First-principles data

Task: estimate the LDA result for orthorhombic KNaFe4As4 (Cmmm) (spins ferromagnetic) (remark: doubtful: it includes the strain energy of another functional's geometry).
Answer: energy of formation -0.30 eV per atom

Task: estimate the PBE+U result for orthorhombic Li2CoGe2O6 (Fdd2).
Answer: energy of formation -2.10 eV per atom

Task: estimate the PBE result for MgZn3O4 (P3m1).
Answer: energy of formation -1.88 eV per atom

Q: What does PBE give for trigonal Ga5AlP5Sb (P3m1) (remark: doubtful: it includes the strain energy of another functional's geometry)?
A: The energy of formation is -0.35 eV per atom.